Simulation summary

crystal  symmetry  functional  remark  result
rhombohedral RuCuAl<sub>4</sub>  R-3m, #166  BLYP  -  density of states within about 0.4 eV of the Fermi level 0.392 states/eV per atom
cubic Cs<sub>3</sub>Ba  Fm-3m, #225  PBEsol  -  density of states within about 0.4 eV of the Fermi level 1.553 states/eV per atom; shear modulus (Hill average) 1.43 GPa; Young's modulus (Hill average) 3.72 GPa; Poisson's ratio (Hill average) 0.305
cubic NbAl<sub>12</sub>  Im-3, #204  PBE  doubtful  density of states within about 0.4 eV of the Fermi level 0.467 states/eV per atom
hexagonal NbMo<sub>3</sub>S<sub>8</sub>  P-6m2, #187  GFN1-xTB (tight binding)  doubtful: it relaxed to a cell whose proportions differ from the given one's by over 8%  density of states within about 0.4 eV of the Fermi level 0.227 states/eV per atom